First-principles data

When I(Se) in Cu₂HgSiSe₂Te₂ in C2, no. 5 (sublattice concentration 1/8) is calculated with r2SCAN+SOC (remark: doubtful: it includes the strain energy of another functional's geometry), the substitutional energy is 1.18 eV. We ran vdW-DF-cx on S(O) in BaB₂GeO₆ in R-3, no. 148 (sublattice concentration 1/24) (remark: doubtful: it includes the strain energy of another functional's geometry) and found that its substitutional energy is 3.90 eV. We ran HSE06 on neutral V(Zn) (site 1 of 3) in Sr₂CaZn₉ in C2/m, no. 12 (36 atoms/cell) and found that its electronic DOS in a window of about ±0.4 eV centered on the Fermi energy is 0.396 states/eV per atom. We ran MACE-MPA-0+D3(BJ) (machine-learned potential) on the (11-20) facet of SrSnTeO₆ in P312, no. 149 (5.3 Å slab) and found that its surface formation energy is 1.29 J m-2. When Al(Ga) (site 5 of 7) in Ga₇P₃As₃Sb in R3m, no. 160 (sublattice concentration 1/21) is calculated with HISS+SOC, the calculated largest spacing between adjacent energy levels near the Fermi level is 0.706 eV and the calculated occupied-unoccupied gap is 0.706 eV. We ran PBEsol+DMFT on MnGa₁₂ in Im-3, no. 204 and found that its maximum PM-phase persistent d-shell moment is 1.817 Bohr magnetons and its instantaneous d-shell moment (maximum over sites) is 2.686 Bohr magnetons. We ran PBEsol on a (010)-oriented film of TaPd₆Cu₅ (approximately 12 Å in thickness, {110}-oriented in the parent tetragonal frame, nickel in place of the outermost copper) and found that its calculated bandgap energy is 0.00 eV. We ran SOGGA on the (11-20) facet of RbLiSnF₆ in P312, no. 149 (10.8 Å slab) and found that its electron affinity is 4.21 eV. When the (100) facet of BaBi₅ in Immm, no. 71 (5.1 Å slab) is calculated with HSE06 (remark: doubtful), the electronic DOS in a window of about ±0.2 eV centered on the Fermi energy is 0.307 states/eV per atom. When CsIBr in Cm, no. 8 is calculated with r2SCAN, the E_f is -1.45 eV per atom. When Bi(Se) (next to 3 Ga) in a sheet of ordered Ga₀.₅Al₀.₅Se (25% Bi doping) is calculated with HSE06 (remark: doubtful), the electron work function is 5.26 eV. We ran SG4 on Zr₃Fe in Cmcm, no. 63 and found that its electronic DOS in a window of about ±0.4 eV centered on the Fermi energy is 1.276 states/eV per atom. When the (10-10) facet of KRhTe₂ in P-3m1, no. 164 (10.6 Å slab) is calculated with HSE06 (remark: doubtful: it includes the strain energy of another functional's geometry), the surface formation energy is 0.41 J m-2. When In6P2As3Sb in P3m1 is calculated with PBEsol, the electronic DOS in a window of about ±0.4 eV centered on the Fermi energy is 0.482 states/eV per atom. We ran BEEF-vdW on a (110)-oriented film of Fe₅WSi₄ (approximately 8 Å thick, indexed in the ordered unit cell, with Cr on the outermost Fe sites) (remark: doubtful) and found that its electron work function is 4.84 eV. We ran r2SCAN on Ru(Ir) in La₃IrO₇ in Cmcm, no. 63 (sublattice concentration 1/4) and found that its a-axis length is 11.25 angstrom, its unit-cell edge length b is 7.446 angstrom, its lattice parameter c is 7.620 angstrom, its avg. dopant–NN distance (6 neighbors) is 1.976 angstrom and its ΔV/V (per-atom volumes) is -0.064 %. When Cd(Cu) in CuF₃ in Im-3, no. 204 (sublattice concentration 1/8) is calculated with r2SCAN+D3(BJ), the electronic DOS in a window of about ±0.4 eV centered on the Fermi energy is 0.328 states/eV per atom. When Cd substituting for In in TaRu2In in P4/mmm (1 in 8) is calculated with HSE06 (remark: doubtful: it includes the strain energy of another functional's geometry), the substitutional energy is 0.14 eV. We ran PBEsol+D3 on the (010) facet of K₂HgTe₂ in C2/m, no. 12 (10.6 Å slab) and found that its electron affinity is 2.99 eV. We ran BEEF-vdW on the (100) facet of FeTi₂Si₂ in P4/mbm, no. 127 (9.0 Å slab) (remark: doubtful) and found that its magnetic moment is 0.21 μB per atom. When In(Sn) in Mg₂CoSn in P6₃/mmc, no. 194 (sublattice concentration 1/8) is calculated with HSE06, the electronic DOS in a window of about ±0.4 eV centered on the Fermi energy is 0.478 states/eV per atom. We ran HSE06 on the (11-20) facet of ordered InTe₀.₄Se₀.₂S₀.₄ in R-3m, no. 166 (8.3 Å slab) and found that its calculated bandgap energy is 0.00 eV. We ran optB88-vdW on KScSe₂ in R-3m, no. 166 and found that its calculated largest spacing between adjacent energy levels near the Fermi level is 1.444 eV and its calculated occupied-unoccupied gap is 1.444 eV. We ran HSE06 on Fe(Cu) in CuInCrS₄ in Imma, no. 74 (sublattice concentration 1/4) and found that its electronic DOS in a window of about ±0.4 eV centered on the Fermi energy is 0.136 states/eV per atom, its DOS spin polarization near EF is 83.39 %, its total spin magnetic moment of the cell is 15 Bohr magnetons and its maximum local spin moment is 3.891 Bohr magnetons. When Mn2Co5 in C2/m is calculated with PBEsol, the cell volume per atom is 10.3 Å³ per atom. When neutral V(Y) in La₂YGaN in P4/mmm, no. 123 (30 atoms/cell) is calculated with r2SCAN, the avg. 1NN radial relaxation around the defect (+ outward, − inward) is 0.221 angstrom and the largest displacement magnitude among host-lattice atoms is 0.521 angstrom. When neutral V(Nb) (site 4 of 4) in ordered NbAs₀.₅P₀.₅ in Cm, no. 8 (24 atoms/cell) is calculated with optB88-vdW, the calculated occupied-unoccupied gap is 0.000 eV. We ran HSE06 on the (11-20) facet of VMo₂CrN₄ in P3m1, no. 156 (5.5 Å slab) (remark: doubtful: it includes the strain energy of another functional's geometry) and found that its surface formation energy is 2.85 J m-2. When the (100) facet of Sr₂In₃ in Fdd2, no. 43 (11.3 Å slab) is calculated with PBEsol, the electronic DOS in a window of about ±0.2 eV centered on the Fermi energy is 0.696 states/eV per atom. We ran PBEsol on Y₆CoNiTe₂ in Pm, no. 6 and found that its electronic DOS in a window of about ±0.4 eV centered on the Fermi energy is 0.884 states/eV per atom and its mixing energy relative to Y₃CoTe and Y₃NiTe in the P21/m structure is -0.161 meV/atom. When Sb(Cu) in chalcopyrite CuInTe₂ (sublattice concentration 1/8) is calculated with r2SCAN, the avg. dopant–NN distance (4 neighbors) is 3.018 angstrom and the ΔV/V (per-atom volumes) is 4.718 %. We ran BEEF-vdW on RhAsTe in P2₁3, no. 198 and found that its polycrystalline P-wave velocity is 4.918 km s⁻¹, its speed of sound (shear waves, polycrystal) is 2.884 km s⁻¹ and its ΘD (elastic) is 347.1 K.